Calculated properties

At the r2SCAN+rVV10 level, monoclinic (P21/c) Hf0.5Zr0.5O2 with La on 12.5% of the cation sites and W on 6.25% of the cation sites (stress-free, one quasi-random Hf13Zr13La4W2O64 cell) (remark: the monoclinic phase is strongly distorted) shows an effective coordination number of W of 5.7, a mean interatomic distance from W to its bonded neighbors of 1.911 Å, an effective coordination number of O of 2.9 and a mean interatomic distance from O to its bonded neighbors of 2.106 Å.